DFT results

La3ZnO4 (P-43m) by PBE => frequency of the highest optical mode at Γ in the computed cell 396.6 cm^-1
FeSi (P6₃/mmc, hexagonal) by PBE (remark: doubtful) => spin polarization ratio near the Fermi energy -10.33 %
Co₉S₈ (I4/mmm, tetragonal), O atom occupying a S lattice site (5-fold site), 1 in 16 by PBEsol => mean density of states in a window of roughly ±0.4 eV centred on EF 0.455 states/eV per atom
rhombohedral BiFeO₃ (R3c, rhombohedral), Mn atom occupying a Fe lattice site, 1 in 6 by PBE => a 5.613 Å, length of lattice vector c 14.02 Å, average distance from the dopant site to its 6 nearest neighbors 2.014 Å, relative change in volume per atom -0.195 %
TiNbGeSi₃(100) slab (C2, monoclinic), 8.4 Å film by PBEsol => calculated band gap Eg 0.0 eV
ordered W₀.₅Mo₀.₅Se₂ (Pmmn, orthorhombic), free-standing 2D crystal, 2 layers by PBE+D3(BJ) (remark: doubtful) => electron band mass 0.95 mₑ
Ca₆As₃Br₂Cl (P31m, trigonal) by PBEsol => low-frequency dielectric constant 10
GaInAsSb(112̄0) slab (R3m, rhombohedral), 8.8 Å film by WC => ionization potential (IP) 4.7 eV
ordered W₀.₅Mo₀.₅(010) slab (Imma, orthorhombic), 4.4 Å film by LDA => mean density of states in a window of roughly ±0.2 eV centred on EF 0.982 states/eV per atom
ScAu₃ (P6₃/mmc, hexagonal) by PET-OMat-S (machine-learned potential) => V/N 19 Å^3/atom
CaMn₂P₂(112̄0) slab (P3̄m1, trigonal), 7.5 Å film by PBEsol => mean density of states in a window of roughly ±0.2 eV centred on EF 0.602 states/eV per atom, spin polarization ratio near the Fermi energy 13.75 %, maximum local spin moment 2.624 Bohr magnetons
PbSnSeTe (R3m), (11-20) surface, 8.9 Å film by PBE => ionization potential (IP) 4.6 eV
hexagonal LaCl₃(0001) slab (P6₃/m, hexagonal), 8.7 Å film by PBE => CBM depth below vacuum 3.6 eV
Nb3Bi (Pm-3n) by PET-OMat-S (machine-learned potential) => Voigt–Reuss–Hill shear modulus 37.45 GPa, Hill Young's modulus EH 103.4 GPa, second-order elastic constant C11 215.6 GPa, second-order elastic constant C12 108.8 GPa, second-order elastic constant C44 29.44 GPa, Voigt-Reuss-Hill Poisson ratio ν_VRH 0.381
La₂HfTiO₇ (Imma, orthorhombic) by PW91 => V/N 14 Å^3/atom
HfSnS₄ (C2/m, monoclinic), free-standing 2D crystal, 2 layers by LDA => CBM depth below vacuum 6.5 eV